DFT results

| formula | symmetry | method | volume [Å3/atom] |
|---|---|---|---|
| MoIr2 | No. 63 | r²SCAN | 15 |